Computed values

HSE06 run on Fr2KBiF6 in Fm-3m finished: theoretical Eg (direct) = 6.43 eV, theoretical band gap including spin-orbit coupling = 5.36 eV, theoretical smallest direct gap including spin–orbit coupling (SOC) = 5.47 eV